Computed values

wurtzite AlN (P6₃mc), B_{Al}–Nᵢ center, charge -1, atom: B with 4 N at 1.47 to 1.70 Å, part of the defect by DFT (r2SCAN) -> ground-state Bader charge of B 2.15 e